DFT results

[HSE06 ΔSCF on r2SCAN+rVV10 geometries] α-cristobalite SiO2(101) slab with single (Q3) silanols at a coverage of 4.9 nm⁻², C atom (in C8H17FeN2; bonded to 3 H and C; C-C 1.53 Å; one of 4 alike) of the adsorbed product of the step O-H* + Fe(iPr-amd)2 → O-Fe(iPr-amd)* + HiPr-amd (iPr-amd = N,N'-diisopropylacetamidinato), coverage 0.61 per nm² (remark: its lab check passed, but had no case like this; the product may have lower forms; less sure, as electrons probably drifted into a level that the hole pulls down): C 1s core ionization energy (relative to the vacuum level of the surface with no adsorbate, calibrated using one experimental peak) = 289.97 eV
[RPBE ΔSCF on r2SCAN+rVV10 geometries] clean Cu(111), C atom (in CO; bonded to O, and to 3 Cu of the surface) of the adsorbed product of the step Ni(CO)4 → Ni(CO)3* + CO*, coverage 1.14 per nm² (remark: its lab check passed, but had no case like this; the product may have lower forms): BE(C 1s) relative to the Fermi edge with single-line experimental calibration = 285.52 eV
[PBEsol ΔSCF on r2SCAN+rVV10 geometries] fluorinated m-HfO2(-111) slab with 18.3 F atoms per nm² of surface, C atom (bonded to 3 H and N; one of 8 alike) of intact adsorbed Zr(NMe2)4, coverage 0.76 per nm² (remark: its lab check passed, but had no case like this; the surface is metastable, as it has a lower form; a bond of the surface opens): C 1s core ionization energy (relative to the vacuum level of the surface with no adsorbate, calibrated using one experimental peak) = 292.18 eV
[r2SCAN ΔSCF on r2SCAN+rVV10 geometries] OH- and H-passivated Si(100)-2×1 (one of each per dimer, OH lining one side of the row and H the other), C atom (bonded to 3 H and Al) of intact adsorbed AlMeCl2, coverage 0.85 per nm² (remark: its lab check passed, but had no case like this; the surface is metastable, as it has a lower form): C 1s core ionization energy (relative to the vacuum level of the surface with no adsorbate, calibrated using one experimental peak) = 288.23 eV
[r2SCAN ΔSCF on r2SCAN+rVV10 geometries] β-Si3N4(0001) with 6.0 NH2 and 6.0 NH per nm², C atom (in C2H7NSi; bonded to 3 H and N; one of 2 alike) of the adsorbed product of the step N-SiH(NMe2)2* + H → N-SiH(NMe2)* + HNMe2 (earlier: SiH(NMe2)3 binds at N-H and loses NMe2 as HNMe2), coverage 0.67 per nm² (remark: its lab check passed, but had no case like this; the product may have lower forms): C 1s core ionization energy (relative to the vacuum level of the surface with no adsorbate, calibrated using one experimental peak) = 290.07 eV
[r2SCAN ΔSCF on r2SCAN+rVV10 geometries] clean W(110), C atom (in CH3; bonded to 3 H, and to 3 W of the surface) of the adsorbed product of the step AlMe2(OiPr) → AlMe(OiPr)* + Me*, coverage 0.88 per nm² (remark: its lab check passed, but had no case like this; the product may have lower forms): BE(C 1s) relative to the Fermi edge with single-line experimental calibration = 284.48 eV
[r2SCAN ΔSCF on r2SCAN+rVV10 geometries] bare monoclinic ZrO2(-111), C atom (in C4H9S; bonded to 2 H and 2 C; 2.7 Å above the adsorbate-free surface's top heavy atom) of reacted BuSH (split into C4H9S (on Zr) and H (on O)), coverage 0.75 per nm² (remark: its lab check passed, but had no case like this; other products may be lower): C 1s core ionization energy (relative to the vacuum level of the surface with no adsorbate, calibrated using one experimental peak) = 289.71 eV
[RPBE ΔSCF on r2SCAN+rVV10 geometries] p(2×2)-O/Pt(111) (0.25 ML, fcc hollow), C atom (in C9H9O3Ru; bonded to 2 H, C and Ru; C-C 1.44 Å, C-Ru 2.21 Å) of the adsorbed product of the step Ru(dmbd)(CO)3 → C9H9O3Ru* + H* (Ru(dmbd)(CO)3 dissociates at a C-H bond of one of the diene's methyls; dmbd = 2,3-dimethylbutadiene), coverage 0.94 per nm² (remark: its lab check passed, but had no case like this; the program warned about the relaxation's electronic state; the product may have lower forms): BE(C 1s) relative to the Fermi edge with single-line experimental calibration = 283.25 eV
[PBEsol ΔSCF on r2SCAN+rVV10 geometries] AlN(0001) with a 3:4 ratio of adsorbed F to top-layer Al, C atom (bonded to 3 H and Si, and to Al of the surface) of intact adsorbed SiMe3(NMe2), coverage 1.00 per nm² (remark: its lab check passed, but had no case like this; the slab has an unscreened polarization field; the slab's own field lowers the top's lines by roughly 0.55 eV against the substrate's; a bond of the surface opens): C 1s core ionization energy (relative to the vacuum level of the surface with no adsorbate, calibrated using one experimental peak) = 290.39 eV
[PBEsol ΔSCF on r2SCAN+rVV10 geometries] clean (101) face of TiO2 in the anatase structure, C atom (bonded to 3 H and C; one of 2 alike) of intact adsorbed iPrOH, coverage 0.86 per nm²: C 1s core ionization energy (relative to the vacuum level of the surface with no adsorbate, calibrated using one experimental peak) = 290.26 eV
[PBEsol ΔSCF on r2SCAN+rVV10 geometries] Ru(0001) surface with a 1/4 ML p(2×2) oxygen adlayer in hcp hollow sites, C atom (in C12H9Co2O6; bonded to O and Co, and to O and Ru of the surface) of reacted dicobalt hexacarbonyl tert-butylacetylene (split into C12H9Co2O6 (on O and Ru) and H (on Ru)), coverage 0.57 per nm² (remark: its lab check passed, but had no case like this; other products may be lower): BE(C 1s) relative to the Fermi edge with single-line experimental calibration = 286.53 eV
[r2SCAN ΔSCF on r2SCAN+rVV10 geometries] hydroxylated α-Al2O3(0001), with 15.3 bridging OH per nm², C atom (in C10H24N3W; bonded to N and 3 C; one of 2 alike) of the adsorbed product of the step O-H* + W(NtBu)2(NMe2)2 → O-W(NtBu)2(NMe2)* + HNMe2, coverage 0.73 per nm² (remark: its lab check passed, but had no case like this; the product may have lower forms): C 1s core ionization energy (relative to the vacuum level of the surface with no adsorbate, calibrated using one experimental peak) = 289.69 eV